Ti3ZrS8 [#166]
functional: LDA
remark: doubtful: the cell and its end members may not have kept one structure
energy of mixing from TiS2 and ZrS2 in the Fd-3m structure: 10.29 meV/atom

ZrTiS4 [Imma]
functional: HSE06
remark: doubtful: the cell and its end members may not have kept one structure
energy of mixing from TiS2 and ZrS2 in the Fd-3m structure: 12.70 meV/atom